DFT results

Crystal & Symmetry & Case & Method & Electron work function [eV] \\
\hline
(100) CaNi$_2$Cu$_4$ surface & I4/mmm, tetragonal & film thickness 9.3 Å & N12 & 3.8 \\